DFT results

Within HSE06-D3//r2SCAN+rVV10, atomic Cl on OH/H$_{2}$O-covered GaN(0001) (OH on 75% and H$_{2}$O on 25% of top Ga atoms) (coverage of 0.95 × 10¹⁴ cm⁻²) (remark: not checked against measurements; the slab has an unscreened polarization field; the surface is metastable, as it has a lower form) is found to have an adsorption energy (negative if bound) of -0.76 eV and an adsorption energy (against half a free Cl2 molecule) of 0.56 eV.